First-principles data

Ag3Co5 (Pmm2) was studied in DFT (r2SCAN), where its total magnetic moment per atom equals 1.17 μB per atom.
Within SG4, Ag7Cu (Fm-3m) is found to have a formation enthalpy of 0.04 eV/atom.
VZr8 (I4/mmm) (biaxially strained by -3% in the (001) plane) was studied in DFT (r2SCAN), where its density of states N(E) averaged over approximately EF ± 0.2 eV equals 1.710 states/eV per atom and its average in-plane stress (σxx + σyy)/2 (tensile > 0) equals -0.452 GPa.
MnNi7 (P-6m2) was studied in MACE-MPA-0 (machine-learned potential), where its average volume per atom equals 11.1 Å^3/atom.